DFT results

| Crystal | Symmetry | Method | Average atomic basin volume of niobium from Bader analysis [Å^3] | Average atomic basin volume of vanadium from Bader analysis [Å^3] | Average atomic basin volume of silicon from Bader analysis [Å^3] | Average atomic basin volume of arsenic from Bader analysis [Å^3] |
|---|---|---|---|---|---|---|
| NbVSi2As2 | P4mm, tetragonal | r2SCAN | 13.4 | 10.0 | 14.8 | 19.1 |